* α-mercury sulfide: PBEsol electron effective mass 0.79 m_e [measured: HgS (zinc blende, F-43m): electron mass = 0.05 m_e]
* NaGe3P3 [Pmc2_1, orthorhombic], (001) biaxial strain, ε∥ = -3%, ε⊥ = 0: PBE+D3 electron effective mass 0.37 m_e
* HfTi2SiO8 [Pmmm, orthorhombic], under an applied pressure of 7.5 GPa: LAK electron effective mass 1.11 m_e
* Be3ZnO4 [Amm2, orthorhombic], +2.25% [010] uniaxial strain, lateral dimensions fixed: PBE electron effective mass 0.46 m_e